Simulation summary

We ran harmonic transition-state theory on rev-vdW-DF2 on the reaction Ru(Cp)* → Ru(cyclo[CCHCHCHCH])* + H* on Ru(0001) precovered with 3.9 N per nm² (slab area 1.02 × 10⁻¹⁴ cm² per cell) (remark: this method missed its lab check on clean surfaces' barriers; the layer rearranges into a higher form than its reference, and a lower one may exist; the search may have missed a lower arrangement of the layer) and found that its decadic logarithm of the forward rate coefficient in s⁻¹ at 200 °C is 1.5, its decadic logarithm of the forward rate coefficient in s⁻¹ at 300 °C is 3.4, its decadic logarithm of the forward rate coefficient in s⁻¹ at 400 °C is 4.8 and its log10 of the reverse rate constant in s⁻¹ at 300 °C, per site at unit coverages is 9.3. We ran harmonic transition-state theory on rev-vdW-DF2 on the reaction Mo(CH2CHCH2)Cp(CO)* → Mo(CH2CHCH2)(Cp)* + CO* on Mo(321) (remark: this method missed its lab check on barriers; the barrier may be too low, as DFT didn't follow the whole path) and found that its decadic logarithm of the forward rate coefficient in s⁻¹ at 200 °C is 5.7, its decadic logarithm of the forward rate coefficient in s⁻¹ at 300 °C is 7.0, its decadic logarithm of the forward rate coefficient in s⁻¹ at 400 °C is 8.0 and its log10 of the reverse rate constant in s⁻¹ at 300 °C, per site at unit coverages is 5.6.